Within LAK on r2SCAN geometries, a Zn atom (bonded to 4 O; 3.45 Å from the defect) at interstitial H (charge -1; as H on metal; nearest metals In at 1.8 Å, In at 2.0 Å, In at 3.3 Å, Zn at 3.4 Å and Ga at 3.4 Å) in low-density a-InGaZnO₄ (ρ = 5.53 g/cm³) (remark: such values missed their lab check; a learned potential made the glass; usually not the lowest form at this charge; the sign means little, as η is near 1) is found to have an electric quadrupole interaction constant C_Q(⁶⁷Zn) of 10.4 MHz.